Computed values

| formula | system | functional | isotropic ¹³C hyperfine coupling constant [MHz] | dipolar part of the ¹³C hyperfine interaction, (A∥ − A_iso)/2 [MHz] | local spin population from Voronoi analysis [electrons] |
|---|---|---|---|---|---|
| 4H-SiC | (C(Si) + C(Si)) complex, 4H polytype, charge +1, spin 1/2, on the quasi-cubic site of Si and the quasi-cubic site of Si, about C1 symmetry, nucleus: C with 3 C at 1.52 to 1.53 Å, part of the defect, 2.73 Å from the atom with the most spin | PBEsol on HSE06 geometries | 10.7 | -0.94 | 0.003 |